Simulation summary

Task: estimate the r²SCAN result for Mg3WO6 (Ia-3).
Answer: magnetic moment per atom 0.00 μ_B/atom

Q: What does HSE06 give for Ba3Al4O9 (P6_322, no. 182)?
A: The magnetic moment per atom is 0.00 μ_B/atom.

Q: What does r²SCAN give for La3ScO6 (R-3)?
A: The magnetic moment per atom is 0.00 μ_B/atom.

Q: What does HSE06 give for Pb4CuV3O12 (P-3)?
A: The magnetic moment per atom is 0.00 μ_B/atom.

Task: estimate the r²SCAN+rVV10 result for cristobalite-type BPO4.
Answer: magnetic moment per atom 0.00 μ_B/atom

Q: What does r²SCAN give for BaSr2Cu2Sc2O5Te2 (I4/mmm, no. 139)?
A: The magnetic moment per atom is 0.00 μ_B/atom.

Q: What does r²SCAN+rVV10 give for Sr2Ag2SeSF2 (Pmma)?
A: The magnetic moment per atom is 0.00 μ_B/atom.

Task: estimate the r²SCAN+rVV10 result for AgCuZrTe3 (C2/m, no. 12).
Answer: magnetic moment per atom 0.00 μ_B/atom